Simulation summary

Task: estimate the r2SCAN result for CaLa2Zn in P4/mmm (+1.6% biaxial strain in the (100) plane, other dimensions held).
Answer: density of states within about 0.2 eV of the Fermi level 1.084 states/eV per atom, mean Fermi velocity 2.587 10⁵ m/s, energy relative to the unstrained cell 3.069 meV/atom and mean in-plane stress, positive in tension 0.849 GPa